Simulation summary

Calculations on solid Cu(acac)2 (molecular crystal, space group P21/c, 2 formula units per primitive cell) with r2SCAN-D4//rev-vdW-DF2 (remark: the same calculation in rev-vdW-DF2 missed its lab check on differences between like compounds; melting and decomposition are ignored; this method overstates metal-organics' vapor pressures, on average over tenfold) yield a log10 of the vapor pressure in Pa (100 °C) of -0.2 and a log10 of the vapor pressure in Pa (150 °C) of 1.8.